compound, space group, measured, theory, remark, formation energy [eV/atom]
monoclinic Sn3Ge3N8, Pm, -, SevenNet-l3i5+D3(BJ) (machine-learned potential), -, 0.0
rhombohedral ScSb3Se2Te4, R3m, -, PBE+D3(BJ), -, -0.4
hexagonal AlBNSb, P-6m2, -, DFT (LDA), -, 0.2
rhombohedral InAlSe3, R32, -, DFT (LDA), -, -0.6
hexagonal WMoTe4, P-6m2, -, DFT (LDA), doubtful: it includes the strain energy of another functional's geometry, -0.2
Hg4MnB2O6, Pnnm, -, PBE+U, -, -1.5
trigonal Au2AgIn, P3m1, -, DFT (PBEsol), -, 0.0
In4GeTe7, P-3m1, -, rev-vdW-DF2, -, -0.2
Hg2Mg3S2Se3, R3m, -, PET-OMat-S (machine-learned potential), -, -0.8
monoclinic IrNi7Ge2Si6, Pm, -, DFT (r2SCAN), -, -0.4
rhombohedral Ag2TaAsO6, R-3, -, DFT (LDA), doubtful: it includes the strain energy of another functional's geometry, -1.7
orthorhombic Cu2Ga2HfSnO8, Imm2, -, DFT (LDA), doubtful: it includes the strain energy of another functional's geometry, -2.0
tetragonal Mn6Zn2BN, P4/mmm, -, MACE-MPA-0 (machine-learned potential), -, -0.2
trigonal Al4Te2SeS, P3, -, PET-MAD-S 1.6+D3(BJ) (machine-learned potential), -, -0.6
InGe2TaO6, P4/mmm, -, DFT (PBE), doubtful: it includes the strain energy of another functional's geometry, -1.4
rhombohedral Cs2Zn3ZrF12, R-3m, -, DFT (LDA), doubtful: it includes the strain energy of another functional's geometry, -3.0
orthorhombic Ga7N2P3As2, Imm2, -, PW91, -, -0.3
Sn3C2, Imm2, -, r2SCAN+rVV10, doubtful: it includes the strain energy of another functional's geometry, 1.0
hexagonal InVP2Br2, P-6m2, -, PET-OMat-S (machine-learned potential), doubtful: it includes the strain energy of another functional's geometry, -0.4
trigonal In4Al2N3Sb3, P3m1, -, LAK, doubtful: it includes the strain energy of another functional's geometry, 0.1
CaPbZr2O6, Amm2, -, TPSS, doubtful: it includes the strain energy of another functional's geometry, -2.9
hexagonal carborundum, P6_3/mmc, "SiC (β, cubic, F-43m): formation enthalpy -65.3 kJ/mol (298 K)", DFT (PBEsol), -, 0.5
monoclinic Pt2CoIrSi4, Pm, -, AM05, doubtful: it includes the strain energy of another functional's geometry, -0.7
GePbCSn, P3m1, -, DFT (PBEsol), -, 0.7